We ran PET-OMAD-S (machine-learned potential) on tetragonal ordered W0.5Mo0.5Rh (No. 139) and found that its formation energy from the elements is -0.17 eV per atom.
We ran HSE06 hybrid DFT on hexagonal Hf2Zr3NbN6 (No. 187) (remark: doubtful: it includes the strain energy of another functional's geometry) and found that its formation energy from the elements is -1.67 eV per atom.
When tetragonal LaIr2Al2B (No. 123) is calculated with MS-PBEl, the formation energy from the elements is -0.66 eV per atom.
We ran MACE-MPA-0 (machine-learned potential) on tetragonal Ti4C5 (No. 87) and found that its formation energy from the elements is -0.12 eV per atom.
We ran HSE06+D3(BJ) on tetragonal Sb2Se (No. 129) and found that its formation energy from the elements is 0.11 eV per atom.
We ran DFT (PBEsol) on HfTi2PtS8 (C2/m) and found that its formation energy from the elements is -1.11 eV per atom.
When TlPbTeCl (R3m) is calculated with PET-OMAD-S (machine-learned potential), the formation energy from the elements is -0.63 eV per atom.
When rhombohedral K3Na3Sb2AsH3 (No. 146) is calculated with PET-OMAD-S (machine-learned potential), the formation energy from the elements is -0.30 eV per atom.
We ran r2SCAN+rVV10+SOC on orthorhombic Ca3SeTe2 (No. 71) and found that its formation energy from the elements is -2.03 eV per atom.
When trigonal V2C (No. 162) is calculated with PET-OMat-S (machine-learned potential), the formation energy from the elements is -0.51 eV per atom. In the lab, V2C (phase not stated) shows a formation enthalpy of -147.28 kJ/mol (298 K).
We ran rev-vdW-DF2 on Ba4ZnCd (Cmmm) and found that its formation energy from the elements is -0.24 eV per atom.
We ran r2SCAN meta-GGA on orthorhombic InGa4As4Sb (No. 44) and found that its formation energy from the elements is -0.37 eV per atom.
When rhombohedral SnGe2C (No. 160) is calculated with PET-OMat-S (machine-learned potential), the formation energy from the elements is 0.46 eV per atom.
When tetragonal ScHfAu4 (No. 123) is calculated with r2SCAN+SOC, the formation energy from the elements is -0.80 eV per atom.
We ran WC on rhombohedral SrCrF6 (No. 166) and found that its formation energy from the elements is -3.30 eV per atom.
When cubic IrPt3Si8 (No. 221) is calculated with r2SCAN+rVV10, the formation energy from the elements is -0.49 eV per atom.
We ran TPSS on rhombohedral CdCu3O4 (No. 160) (remark: doubtful: it includes the strain energy of another functional's geometry) and found that its formation energy from the elements is -0.45 eV per atom.
We ran DFT-LDA on YCu4Zn2 (I4/mmm) (remark: doubtful: it includes the strain energy of another functional's geometry) and found that its formation energy from the elements is -0.23 eV per atom.
When rhombohedral Pb3Sn2SeTe4 (No. 160) is calculated with PET-OMAD-S (machine-learned potential), the formation energy from the elements is -0.37 eV per atom.
We ran DFT (PBEsol) on NaRhTe2 (R3m) and found that its formation energy from the elements is -0.55 eV per atom.
We ran r2SCAN meta-GGA on orthorhombic Rb2Mg3GeP4 (No. 21) and found that its formation energy from the elements is -0.65 eV per atom.
We ran HSE06 hybrid DFT on tetragonal CdHgC4N4S4 (No. 82) (remark: doubtful: it includes the strain energy of another functional's geometry) and found that its formation energy from the elements is 0.17 eV per atom.
When rhombohedral Hf2AlC (No. 166) is calculated with HSE06 hybrid DFT, the formation energy from the elements is -0.75 eV per atom.
When rhombohedral In7N3Sb4 (No. 146) is calculated with AM05 (remark: doubtful: it includes the strain energy of another functional's geometry), the formation energy from the elements is 0.08 eV per atom.